Relaxed structures from a DFT study of interstitial O near the interface of amorphous ZrO2 on amorphous SiO2

They can include metastable forms and reference structures, such as a clean host or a free molecule. Learned potentials proposed many of the starting structures, and made any amorphous part.

A periodic cell (O151Si35Zr40, charge +1, net moment 1 μB), relaxed in r2SCAN:
226
Lattice="11 0 0 0 11 0 0 0 24.5741" pbc="T T T"
O 7.034 3.719 0.126
Zr 8.03 7.404 0.078
Si 8.001 2.401 0.202
Zr 3.293 10.776 0.238
O 0.776 8.7 0.517
O 1.198 3.302 0.617
O 7.042 1.275 0.933
Zr 4.323 7.58 0.919
O 9.313 2.826 1.096
Zr 10.572 4.681 1.136
O 6.227 8.067 1.219
O 1.583 0.296 1.288
Zr 10.779 10.352 1.306
O 9.027 8.742 1.383
O 8.714 5.887 1.481
Zr 7.249 10.116 1.474
O 3.954 0.886 1.913
O 3.393 9.267 1.921
O 9.035 0.155 2.028
Zr 2.218 2.125 2.13
O 0.628 5.881 2.343
O 4.119 3.37 2.547
O 3.427 6.707 2.54
Zr 5.65 1.976 2.732
O 0.205 1.542 3.008
O 7.377 3.026 3.011
O 0.194 9.139 2.999
O 5.838 10.816 2.959
Zr 9.254 1.914 3.155
O 9.795 4.158 3.249
Zr 7.849 5.012 3.175
Zr 1.659 7.684 3.293
O 7.519 9.123 3.304
Zr 9.323 8.28 3.422
Zr 3.733 10.456 3.547
O 1.621 3.529 3.624
Zr 3.926 5.058 3.733
O 5.921 5.48 3.678
O 2.539 0.998 3.986
O 8.19 0.604 4.425
Zr 0.321 5.044 4.376
O 8.327 6.64 4.353
O 10.909 7.15 4.483
O 2.744 8.788 4.566
O 5.349 1.733 4.674
O 2.168 5.995 4.706
Zr 6.711 10.094 4.897
Zr 1.102 1.913 5.08
O 9.998 2.345 5.255
O 4.709 10.208 5.287
O 3.843 3.891 5.431
O 9.203 9.086 5.358
O 7.603 4.404 5.499
O 6.172 8.173 5.534
O 0.273 0.104 5.717
O 4.47 6.313 5.677
Zr 6.538 6.198 5.764
O 1.261 3.873 5.946
O 10.183 5.312 6.102
Zr 9.198 0.344 6.168
Zr 9.828 7.347 6.323
Zr 4.162 8.414 6.254
Zr 4.468 2.18 6.43
O 2.422 1.601 6.712
Zr 9.033 3.635 6.658
Zr 2.835 5.226 6.731
O 7.291 10.662 6.778
O 8.053 6.757 7.144
O 0.494 8.063 7.22
O 8.419 1.826 7.291
Zr 0.872 10.111 7.324
O 2.812 9.721 7.46
O 3.233 7.043 7.636
O 4.892 0.556 7.659
O 5.947 2.869 7.698
O 0.097 3.127 7.939
O 9.83 10.313 7.867
O 3.445 3.679 8.037
O 5.121 8.767 8.019
O 1.279 5.527 8.105
O 5.83 5.737 8.191
Zr 6.785 0.971 8.36
O 8.836 4.234 8.598
Zr 1.88 2.252 8.652
O 0.907 0.481 8.821
Zr 1.665 7.419 8.939
Zr 7.797 6.034 9.08
Zr 4.03 10.346 9.108
Zr 10.832 4.646 9.343
O 9.82 6.52 9.322
Zr 5.126 3.981 9.383
Zr 4.884 7.343 9.435
O 3.38 1.311 9.655
O 0.423 8.939 9.737
O 8.448 1.125 9.796
O 3.172 8.507 9.796
O 6.085 10.455 9.759
O 6.929 7.6 9.92
Zr 10.104 10.784 9.88
O 3.764 5.768 10.058
O 5.989 2.198 10.202
O 6.889 4.623 10.336
O 1.367 3.503 10.392
O 1.047 6.228 10.612
Zr 7.974 2.889 10.787
O 9.043 9.254 10.8
O 9.844 3.717 11.021
Zr 10.393 7.653 11.055
O 4.009 3.632 11.174
Zr 7.027 9.336 11.173
O 10.857 0.894 11.299
O 5.073 8.281 11.415
O 3.858 10.568 11.415
Zr 4.208 1.655 11.601
Zr 2.583 5.037 11.625
O 8.926 6.589 12.007
Zr 0.237 2.613 12.108
Si 4.132 9.26 12.326
O 7.395 10.859 12.346
O 2.386 1.942 12.554
O 7.924 2.381 12.673
O 0.357 7.826 12.731
O 5.487 1.54 13.081
O 7.217 8.124 13.136
O 1.028 4.364 13.174
O 3.444 5.841 13.211
O 2.879 8.685 13.162
Si 7.046 1.133 13.268
Si 8.368 6.981 13.455
O 5.204 9.677 13.505
O 0.347 1.943 14
Si 1.881 1.471 14.062
O 2 10.893 14.145
O 7.704 5.779 14.297
Si 0.05 7.605 14.298
Si 6.085 8.566 14.274
O 9.435 7.725 14.423
O 9.702 4.157 14.494
Si 2.285 9.377 14.526
Si 4.276 5.954 14.585
O 5.293 7.221 14.563
Si 0.29 4.589 14.655
O 7.396 0.781 14.806
O 5.051 4.544 14.81
O 0.47 6.173 14.874
O 2.832 2.187 15.133
O 0.936 8.698 15.077
Si 8.432 4.753 15.333
O 6.886 9.228 15.491
O 3.393 9.344 15.695
Si 7.723 10.588 15.829
O 7.264 3.793 15.944
O 9.3 10.107 15.874
O 3.452 6.234 15.971
O 0.777 3.952 16.064
O 9.867 0.42 16.2
Si 5.652 3.892 16.178
O 5.033 2.422 16.495
Si 3.461 2.043 16.62
O 9.127 5.512 16.576
O 3.129 0.565 17.157
Si 3.516 10.004 17.164
O 7.4 0.047 17.342
O 0.625 1.607 17.353
Si 1.077 3.166 17.444
O 5.139 4.846 17.409
Si 4.184 6.174 17.427
O 5.053 10.022 17.54
O 2.694 3.112 17.586
Si 10.272 0.825 17.754
O 5.217 7.388 17.756
Si 8.935 5.812 18.143
O 2.636 9.117 18.177
O 7.571 6.583 18.35
Si 6.351 10.377 18.363
O 9.373 1.943 18.531
O 3.047 6.43 18.562
O 10.173 6.703 18.654
O 0.305 3.73 18.77
O 10.393 10.579 18.77
Si 6.385 7.477 18.879
O 8.795 4.451 18.992
O 6.904 8.999 18.999
Si 2.667 7.885 19.229
Si 9.832 3.279 19.339
O 6.055 0.399 19.563
O 1.224 7.746 19.878
Si 10.697 7.317 20.043
O 5.902 6.954 20.342
Si 9.904 10.255 20.292
O 3.705 8.327 20.407
O 9.879 8.654 20.468
O 8.438 10.839 20.6
Si 7.027 0.582 20.83
O 7.242 2.159 21.015
O 9.723 3.021 20.952
O 10.523 6.205 21.226
Si 4.741 7.498 21.336
O 10.926 10.971 21.335
Si 8.377 2.93 21.859
O 3.905 6.276 21.983
O 6.294 10.966 22.128
O 7.786 4.381 22.261
O 5.425 8.478 22.459
Si 0.412 0.351 22.818
Si 10.676 6.594 22.795
O 1.038 7.529 22.774
O 0.967 1.888 22.852
O 5.17 4.203 22.93
O 2.553 4.114 23.001
Si 3.843 5.122 23.126
O 1.707 10.295 23.148
Si 6.12 9.765 23.167
O 8.551 2.104 23.266
O 9.408 7.446 23.277
Si 6.652 4.639 23.399
Si 1.591 8.686 23.721
Si 1.945 2.819 23.763
O 6.693 6.175 23.826
O 10.782 5.367 23.867
O 10.396 0.018 24.004
O 7.496 9.397 23.955
O 3.179 8.62 24.059
O 3.086 1.825 24.354
O 5.25 10.318 24.445
O 3.871 5.875 24.553

A periodic cell (O151Si35Zr40, charge +1, net moment 1 μB), relaxed in r2SCAN:
226
Lattice="11 0 0 0 11 0 0 0 24.5741" pbc="T T T"
O 5.218 10.239 0.001
O 6.969 3.72 0.103
Zr 8.016 7.386 0.097
Si 7.95 2.413 0.194
Zr 3.238 10.809 0.208
O 1.173 3.296 0.544
O 0.7 8.721 0.475
O 7.002 1.286 0.947
Zr 4.311 7.641 0.882
O 9.276 2.843 1.062
Zr 10.604 4.689 1.158
O 1.559 0.32 1.264
O 6.232 8.039 1.253
Zr 10.749 10.375 1.276
O 8.71 5.869 1.442
O 9.004 8.751 1.401
Zr 7.232 10.11 1.496
O 3.944 0.908 1.857
O 3.296 9.261 1.937
O 9.025 0.183 2.021
Zr 2.222 2.18 2.071
O 0.626 5.973 2.31
O 4.177 3.39 2.488
O 3.452 6.732 2.49
Zr 5.665 1.986 2.693
O 5.796 10.82 2.947
O 0.217 1.628 2.985
O 7.379 3.058 2.986
O 0.204 9.188 2.975
Zr 9.263 1.96 3.126
Zr 7.858 5.043 3.142
O 9.814 4.204 3.234
Zr 1.68 7.734 3.225
O 7.532 9.194 3.343
O 1.658 3.635 3.424
Zr 9.342 8.34 3.444
Zr 3.695 10.497 3.524
O 5.937 5.524 3.626
Zr 3.946 5.08 3.667
O 2.583 1.1 3.959
O 8.327 6.691 4.315
O 8.192 0.662 4.413
Zr 0.375 5.094 4.371
O 10.936 7.202 4.484
O 2.209 6.06 4.649
O 2.722 8.833 4.57
O 5.438 1.724 4.672
Zr 6.677 10.19 4.894
Zr 1.141 2.089 5.014
O 9.993 2.419 5.231
O 4.668 10.261 5.276
O 3.896 3.897 5.368
O 9.264 9.145 5.371
O 7.579 4.448 5.47
O 6.164 8.244 5.496
O 0.292 0.245 5.641
O 4.498 6.333 5.626
Zr 6.563 6.271 5.709
O 1.279 3.943 5.875
Zr 9.227 0.423 6.135
O 10.168 5.369 6.078
Zr 4.158 8.427 6.198
Zr 9.876 7.401 6.322
Zr 4.514 2.211 6.377
Zr 9.02 3.706 6.595
Zr 2.818 5.223 6.63
O 2.445 1.616 6.689
O 7.327 10.705 6.774
O 8.078 6.83 7.113
O 0.52 8.204 7.2
Zr 0.946 10.252 7.206
O 8.441 1.887 7.282
O 2.83 9.682 7.473
O 3.311 7.039 7.614
O 4.909 0.605 7.651
O 5.978 2.908 7.679
O 9.934 10.43 7.852
O 3.473 3.738 8.014
O 1.272 5.639 7.997
O 5.161 8.844 7.953
O 0.135 3.063 8.173
O 5.903 5.795 8.171
Zr 6.825 0.993 8.336
O 8.91 4.334 8.533
Zr 1.937 2.295 8.585
O 1.071 0.451 8.827
Zr 1.725 7.548 8.827
Zr 7.87 6.09 9.048
Zr 4.044 10.4 9.091
Zr 5.195 4.025 9.331
Zr 10.924 4.731 9.261
O 9.89 6.626 9.288
Zr 5.001 7.446 9.354
O 3.43 1.364 9.674
O 6.115 10.492 9.734
O 8.481 1.124 9.787
O 7.024 7.705 9.841
O 3.262 8.534 9.791
O 0.495 8.995 9.818
Zr 10.235 10.815 9.856
O 3.951 5.821 10.047
O 6.026 2.237 10.202
O 6.958 4.647 10.278
O 1.485 3.675 10.443
O 1.175 6.312 10.478
Zr 8.03 2.91 10.731
O 9.169 9.32 10.861
O 9.889 3.838 10.986
Zr 10.485 7.646 11.036
Zr 7.135 9.406 11.127
O 4.05 3.681 11.175
O 10.898 1.036 11.26
O 5.204 8.355 11.397
O 3.921 10.611 11.441
Zr 2.764 5.223 11.495
Zr 4.258 1.711 11.559
O 8.905 6.626 11.891
Zr 0.311 2.802 11.953
Si 4.245 9.292 12.321
O 7.361 10.916 12.358
O 2.32 1.912 12.568
O 7.901 2.456 12.615
O 0.51 7.343 12.712
O 5.475 1.606 13.095
O 7.291 8.182 13.119
O 2.986 8.596 13.078
O 3.48 5.873 13.24
Si 7.042 1.216 13.253
Si 8.39 6.974 13.364
O 0.835 3.999 13.547
O 5.229 9.699 13.582
O 10.399 1.692 13.723
Si 2.061 1.331 14.044
O 2.4 10.798 14.135
O 7.712 5.76 14.185
Si 0.123 7.42 14.266
O 9.519 7.667 14.308
Si 6.207 8.631 14.298
O 0.376 1.174 14.449
Si 2.408 9.227 14.467
Si 4.345 6.019 14.602
O 5.413 7.263 14.583
O 7.435 0.928 14.791
O 5.043 4.571 14.843
O 9.586 4.133 14.883
O 0.956 8.668 14.871
Si 0.179 4.489 14.958
O 0.459 6.076 15.091
O 2.766 2.205 15.158
Si 8.271 4.886 15.443
O 7.095 9.358 15.439
O 3.376 9.066 15.743
Si 7.672 10.826 15.932
O 3.543 6.306 15.999
O 7.166 3.87 16.055
Si 5.554 3.867 16.219
O 0.684 3.784 16.314
O 4.99 2.363 16.448
O 9.222 10.9 16.425
Si 3.455 1.911 16.609
O 8.723 5.896 16.624
O 3.23 0.371 16.952
O 0.376 1.278 17.201
Si 3.406 9.803 17.181
O 6.826 0.186 17.256
Si 0.973 2.771 17.538
O 4.926 4.681 17.486
Si 4.276 6.175 17.453
Si 10.002 0.552 17.698
O 2.585 2.726 17.699
O 5.586 7.11 17.655
O 4.824 9.6 17.859
Si 8.928 5.773 18.218
O 2.349 9.12 18.185
Si 6.184 10.239 18.377
O 9.174 1.704 18.506
O 3.217 6.602 18.597
O 8.903 4.236 18.662
O 10.27 6.543 18.659
O 7.094 8.951 18.752
O 10.259 10.403 18.804
O 0.295 3.231 18.932
Si 6.518 7.443 18.939
O 7.737 6.44 19.028
Si 9.723 3.02 19.292
Si 2.594 7.948 19.288
O 5.912 0.133 19.678
O 1.205 7.603 19.952
Si 10.673 7.198 20.078
O 5.775 7.21 20.348
Si 9.799 10.127 20.335
O 3.551 8.492 20.494
O 9.833 8.524 20.503
O 8.324 10.683 20.693
Si 6.918 0.45 20.889
O 9.531 2.923 20.899
O 7.101 2.041 20.978
O 10.479 6.107 21.27
O 10.823 10.914 21.325
Si 4.606 7.618 21.367
Si 8.208 2.853 21.828
O 3.82 6.319 21.921
O 7.643 4.319 22.194
O 6.187 10.963 22.242
O 5.316 8.48 22.564
Si 0.346 0.362 22.779
O 0.914 1.897 22.767
Si 10.646 6.578 22.816
O 0.999 7.528 22.759
O 2.488 4.149 22.949
O 5.083 4.25 22.923
Si 3.76 5.178 23.085
O 1.638 10.312 23.107
O 8.43 2.068 23.245
O 9.382 7.442 23.282
Si 6.061 9.743 23.259
Si 6.578 4.644 23.381
Si 1.899 2.826 23.681
Si 1.529 8.709 23.69
O 6.682 6.179 23.8
O 10.775 5.371 23.893
O 10.348 0.073 23.99
O 3.112 8.677 24.048
O 7.47 9.387 23.977
O 3.05 1.825 24.25
O 3.801 5.959 24.496

A periodic cell (O151Si35Zr40, charge +1, net moment 1 μB), relaxed in r2SCAN:
226
Lattice="11 0 0 0 11 0 0 0 24.5741" pbc="T T T"
O 7.066 3.706 0.059
Zr 8.042 7.402 0.086
Si 8.023 2.386 0.167
Zr 3.355 10.783 0.253
O 1.201 3.325 0.632
O 0.871 8.713 0.742
O 7.065 1.275 0.915
Zr 4.344 7.565 0.919
O 9.315 2.821 1.086
Zr 10.556 4.663 1.155
O 6.248 8.049 1.185
O 1.698 0.273 1.4
O 9.036 8.759 1.402
O 8.701 5.92 1.53
Zr 7.261 10.123 1.465
Zr 10.837 10.466 1.537
O 4.007 0.93 1.915
O 3.544 9.308 1.896
O 8.989 0.153 2.113
Zr 2.258 2.15 2.125
O 0.613 5.873 2.35
O 3.392 6.721 2.519
O 4.098 3.398 2.561
Zr 5.652 1.991 2.741
O 0.149 1.417 2.967
O 7.366 3.055 2.995
O 5.859 10.843 2.973
O 0.145 9.171 3.137
Zr 9.208 1.925 3.174
O 9.769 4.156 3.25
Zr 7.832 5.034 3.203
Zr 1.591 7.675 3.263
O 7.464 9.09 3.296
Zr 9.268 8.264 3.414
Zr 3.74 10.474 3.531
O 1.52 3.481 3.603
Zr 3.92 5.1 3.729
O 5.905 5.509 3.68
O 2.551 1.032 3.989
O 8.136 0.63 4.449
Zr 0.291 5.028 4.385
O 8.3 6.646 4.399
O 10.864 7.127 4.468
O 2.742 8.784 4.505
O 5.333 1.765 4.674
O 2.131 5.993 4.688
Zr 6.698 10.079 4.897
Zr 1.083 1.892 5.067
O 9.976 2.35 5.239
O 4.696 10.214 5.277
O 3.781 3.893 5.403
O 9.139 9.094 5.355
O 7.579 4.407 5.503
O 6.132 8.161 5.541
O 0.237 0.097 5.717
O 4.43 6.307 5.655
Zr 6.504 6.194 5.801
O 1.234 3.863 5.947
O 10.158 5.311 6.114
Zr 9.165 0.341 6.168
Zr 4.119 8.418 6.218
Zr 9.792 7.354 6.305
Zr 4.428 2.196 6.411
O 2.378 1.601 6.704
Zr 9.011 3.636 6.663
Zr 2.797 5.233 6.709
O 7.26 10.66 6.784
O 8.032 6.772 7.15
O 0.463 8.065 7.198
O 8.39 1.832 7.283
Zr 0.828 10.113 7.333
O 2.771 9.726 7.434
O 4.857 0.571 7.631
O 3.204 7.053 7.61
O 5.91 2.894 7.659
O 0.042 3.146 7.925
O 9.785 10.305 7.864
O 3.409 3.692 8.014
O 5.083 8.787 7.992
O 1.252 5.535 8.091
O 5.812 5.764 8.144
Zr 6.743 0.988 8.336
Zr 1.83 2.271 8.624
O 8.787 4.236 8.611
O 0.848 0.508 8.809
Zr 1.642 7.428 8.915
Zr 7.778 6.067 9.079
Zr 3.997 10.352 9.074
Zr 5.089 4.006 9.348
Zr 10.804 4.666 9.334
O 9.799 6.537 9.311
Zr 4.861 7.365 9.408
O 3.33 1.313 9.605
O 0.402 8.956 9.709
O 6.047 10.481 9.739
O 8.41 1.144 9.774
O 3.146 8.515 9.773
O 6.907 7.639 9.89
Zr 10.054 10.812 9.868
O 3.742 5.792 10.03
O 5.952 2.234 10.149
O 6.833 4.67 10.317
O 1.333 3.521 10.367
O 1.029 6.247 10.594
Zr 7.944 2.943 10.715
O 9.018 9.272 10.797
O 9.816 3.752 11.008
Zr 10.381 7.679 11.037
O 3.958 3.655 11.138
Zr 6.998 9.371 11.154
O 10.81 0.912 11.29
O 5.055 8.299 11.384
O 3.817 10.574 11.38
Zr 4.126 1.671 11.538
Zr 2.569 5.075 11.617
O 8.921 6.6 11.984
Zr 0.2 2.635 12.081
Si 4.113 9.274 12.296
O 7.367 10.906 12.323
O 2.325 1.931 12.51
O 7.855 2.449 12.598
O 0.353 7.823 12.714
O 5.411 1.585 12.99
O 1.017 4.38 13.14
O 7.206 8.141 13.087
O 2.869 8.684 13.131
Si 6.968 1.208 13.182
O 3.458 5.882 13.196
Si 8.357 7.005 13.427
O 5.195 9.706 13.463
Si 1.832 1.448 14.018
O 0.31 1.958 13.976
O 1.921 10.868 14.087
Si 6.108 8.625 14.242
O 7.693 5.809 14.275
Si 0.032 7.603 14.277
O 9.42 7.763 14.394
O 9.674 4.167 14.458
Si 2.258 9.368 14.491
Si 0.265 4.586 14.616
Si 4.297 6.005 14.57
O 5.314 7.282 14.572
O 7.232 0.932 14.745
O 5.061 4.584 14.782
O 0.433 6.167 14.856
O 2.828 2.12 15.075
O 0.927 8.678 15.066
Si 8.413 4.774 15.307
O 6.984 9.34 15.38
O 3.38 9.348 15.643
O 9.353 10.849 15.598
Si 7.705 10.77 15.735
O 7.253 3.805 15.915
O 0.761 3.92 16.003
O 3.476 6.262 15.963
Si 5.639 3.887 16.138
O 5.021 2.41 16.424
Si 3.462 1.99 16.561
O 9.103 5.537 16.553
O 9.881 10.368 16.879
O 3.162 0.522 17.138
O 0.525 1.48 17.076
Si 3.527 9.958 17.129
O 7.354 0.086 17.265
Si 1.025 3.026 17.318
O 5.109 4.796 17.393
Si 4.205 6.155 17.419
O 2.634 3.007 17.521
O 5.068 9.93 17.488
O 5.284 7.326 17.741
Si 10.391 0.615 17.839
Si 8.949 5.709 18.146
O 2.645 9.072 18.139
Si 6.374 10.323 18.286
O 9.372 1.742 18.444
O 7.601 6.467 18.469
O 3.085 6.417 18.566
O 0.284 3.517 18.683
O 10.203 6.549 18.704
O 8.791 4.274 18.859
Si 6.434 7.443 18.877
O 6.997 8.954 18.875
O 10.818 10.708 19.107
Si 9.805 3.096 19.243
Si 2.681 7.868 19.221
O 6.067 0.307 19.517
O 1.24 7.706 19.868
Si 10.72 7.258 20.051
O 5.919 7.008 20.356
O 3.705 8.34 20.4
O 9.887 8.603 20.418
Si 9.983 10.212 20.41
O 8.485 10.799 20.489
Si 7.064 0.51 20.761
O 9.718 2.899 20.867
O 7.245 2.09 20.967
O 10.583 6.199 21.284
Si 4.736 7.515 21.34
O 10.807 10.821 21.648
Si 8.386 2.862 21.803
O 3.902 6.28 21.968
O 6.359 10.899 22.072
O 7.808 4.325 22.178
O 5.409 8.469 22.49
Si 10.676 6.626 22.843
O 0.954 1.891 22.902
O 5.199 4.21 22.872
O 1.02 7.577 22.906
Si 0.389 0.362 23.02
O 2.57 4.117 23.003
Si 3.87 5.119 23.106
O 8.577 2.07 23.229
Si 6.152 9.751 23.155
Si 6.694 4.623 23.328
O 9.408 7.496 23.271
O 1.691 10.315 23.327
Si 1.949 2.838 23.782
O 6.775 6.156 23.757
O 10.744 5.39 23.908
Si 1.589 8.696 23.886
O 7.521 9.39 23.954
O 3.2 8.617 24.09
O 10.419 0.121 24.256
O 3.082 1.849 24.392
O 5.298 10.361 24.415
O 3.929 5.857 24.538

A periodic cell (O151Si35Zr40, charge +2), relaxed in r2SCAN:
226
Lattice="11 0 0 0 11 0 0 0 24.5741" pbc="T T T"
Zr 8.039 7.369 0.107
Si 7.962 2.385 0.24
O 6.98 3.694 0.165
Zr 3.276 10.767 0.21
O 0.738 8.692 0.5
O 1.211 3.277 0.588
Zr 4.343 7.6 0.873
O 7.012 1.252 0.975
O 9.287 2.817 1.111
Zr 10.61 4.646 1.155
O 1.597 0.267 1.287
O 6.254 8.032 1.263
Zr 10.77 10.344 1.31
O 9.033 8.73 1.399
O 8.739 5.86 1.491
Zr 7.239 10.072 1.492
O 3.965 0.863 1.89
O 3.343 9.222 1.937
O 9.027 0.146 2.042
Zr 2.231 2.1 2.095
O 0.649 5.886 2.335
O 4.14 3.361 2.533
O 3.482 6.681 2.484
Zr 5.66 1.954 2.707
O 0.212 1.514 2.977
O 7.385 3.012 3.035
O 0.22 9.124 2.995
O 5.831 10.773 2.962
Zr 9.251 1.901 3.156
Zr 7.901 4.996 3.177
Zr 1.709 7.675 3.238
O 9.824 4.139 3.265
O 7.547 9.107 3.333
Zr 9.357 8.262 3.428
O 1.556 3.477 3.535
Zr 3.734 10.435 3.537
Zr 4.004 5.073 3.7
O 5.986 5.474 3.699
O 2.567 1.003 3.982
O 8.198 0.589 4.436
Zr 0.363 5.038 4.382
O 8.375 6.622 4.361
O 10.961 7.143 4.494
O 2.223 5.978 4.635
O 2.775 8.75 4.568
O 5.381 1.688 4.656
Zr 6.712 10.082 4.897
Zr 1.14 1.951 5.072
O 10.015 2.322 5.253
O 4.712 10.189 5.286
O 3.848 3.844 5.364
O 9.264 9.085 5.363
O 6.193 8.155 5.545
O 7.661 4.387 5.554
O 0.308 0.116 5.729
O 4.507 6.27 5.653
Zr 6.587 6.178 5.776
O 1.294 3.888 5.895
Zr 9.235 0.307 6.14
O 10.214 5.302 6.126
Zr 4.19 8.38 6.233
Zr 9.91 7.356 6.317
Zr 4.471 2.152 6.377
O 2.425 1.564 6.721
Zr 9.106 3.603 6.67
Zr 2.839 5.196 6.663
O 7.347 10.604 6.778
O 8.125 6.768 7.143
O 0.56 8.116 7.209
O 8.445 1.796 7.269
Zr 0.95 10.162 7.333
O 2.861 9.706 7.475
O 4.936 0.529 7.628
O 5.967 2.849 7.609
O 3.286 7.02 7.611
O 9.895 10.295 7.897
O 0.099 3.071 8.009
O 3.487 3.682 7.975
O 1.285 5.559 8.044
O 5.166 8.766 8.018
O 5.896 5.748 8.138
Zr 6.815 0.941 8.307
Zr 1.928 2.274 8.667
O 8.834 4.14 8.694
O 0.965 0.463 8.941
Zr 1.727 7.419 8.907
Zr 7.859 6.068 9.058
Zr 4.078 10.343 9.102
Zr 5.191 3.976 9.265
Zr 10.95 4.625 9.345
O 9.862 6.481 9.357
Zr 4.938 7.351 9.418
O 3.484 1.336 9.628
O 8.566 1.129 9.737
O 0.477 8.889 9.741
O 3.236 8.499 9.797
O 6.144 10.473 9.76
Zr 10.158 10.756 9.84
O 6.99 7.619 9.906
O 3.796 5.767 10.008
O 6.159 2.231 10.076
O 1.554 3.616 10.217
O 6.912 4.678 10.311
Zr 8.079 2.989 10.5
O 1.115 6.221 10.592
O 9.103 9.228 10.771
O 4.173 3.637 11.076
O 9.956 3.731 11.067
Zr 10.473 7.615 11.056
Zr 7.085 9.347 11.159
O 10.707 1.195 11.416
O 5.148 8.306 11.407
O 3.906 10.585 11.393
Zr 2.674 4.961 11.495
Zr 4.264 1.68 11.582
O 0.266 0.041 11.757
O 8.98 6.593 12.062
Si 4.202 9.286 12.311
O 7.574 10.913 12.28
O 2.574 2.078 12.564
O 8.23 2.418 12.584
O 0.442 7.694 12.755
O 5.703 1.682 12.945
Zr 10.289 2.919 12.905
O 7.268 8.189 13.139
Si 7.216 1.199 13.16
O 3.424 5.835 13.151
O 2.968 8.68 13.155
O 0.754 4.291 13.435
Si 8.412 7.058 13.478
O 5.281 9.767 13.473
Si 1.935 1.505 13.939
O 0.323 1.653 13.953
O 2.329 10.963 14.085
O 7.736 5.865 14.342
Si 0.084 7.685 14.316
Si 6.158 8.673 14.286
O 9.471 7.855 14.419
Si 4.272 6.051 14.51
O 5.316 7.326 14.518
Si 2.387 9.425 14.493
O 9.609 4.123 14.635
O 7.582 0.939 14.71
O 5.047 4.64 14.77
Si 0.226 4.721 14.922
O 0.948 8.869 14.975
O 2.609 2.337 15.141
O 0.403 6.293 15.082
Si 8.294 4.809 15.43
O 7.035 9.409 15.43
O 3.406 9.256 15.736
O 3.427 6.319 15.888
Si 7.656 10.866 15.916
O 7.14 3.83 15.983
Si 5.506 3.929 16.157
O 0.609 3.984 16.275
O 4.859 2.467 16.419
O 9.173 10.917 16.495
Si 3.304 2.03 16.567
O 9.062 5.515 16.639
O 3.026 0.505 16.966
O 0.247 1.464 17.124
O 6.74 0.318 17.157
Si 3.322 9.95 17.201
O 4.971 4.845 17.395
Si 4.147 6.256 17.355
Si 0.869 2.936 17.491
O 5.292 7.382 17.58
Si 9.952 0.665 17.716
O 2.475 2.889 17.668
O 4.704 9.888 17.961
O 2.307 9.125 18.144
Si 8.886 5.75 18.231
Si 6.133 10.43 18.351
O 9.094 1.815 18.511
O 3.051 6.554 18.506
O 7.557 6.561 18.458
O 10.155 6.592 18.718
O 6.995 9.089 18.668
Si 6.393 7.583 18.757
O 10.303 10.558 18.84
O 0.158 3.417 18.861
O 8.705 4.35 18.995
Si 2.545 7.936 19.231
Si 9.641 3.099 19.358
O 5.981 0.334 19.655
O 1.162 7.655 19.945
Si 10.634 7.252 20.103
O 5.84 7.215 20.234
O 3.571 8.412 20.41
Si 9.824 10.2 20.35
O 9.805 8.592 20.494
O 8.356 10.771 20.7
Si 6.951 0.529 20.91
O 9.593 2.878 20.968
O 7.12 2.115 21.082
O 10.466 6.145 21.284
Si 4.66 7.576 21.279
O 10.861 10.917 21.371
Si 8.277 2.867 21.91
O 3.916 6.262 21.865
O 6.205 10.948 22.217
O 7.752 4.342 22.305
O 5.349 8.46 22.482
Si 0.383 0.352 22.823
O 0.954 1.883 22.818
Si 10.673 6.565 22.835
O 1.035 7.498 22.779
O 5.142 4.214 22.932
O 2.541 4.117 22.961
Si 3.818 5.149 23.055
O 1.673 10.292 23.141
Si 6.085 9.711 23.214
O 8.477 2.047 23.308
O 9.42 7.435 23.318
Si 6.615 4.625 23.436
Si 1.946 2.812 23.719
Si 1.561 8.682 23.71
O 10.791 5.34 23.898
O 6.678 6.16 23.866
O 10.386 0.056 24.035
O 7.482 9.348 23.96
O 3.148 8.647 24.051
O 3.082 1.804 24.31
O 3.829 5.946 24.459
O 5.243 10.207 24.541
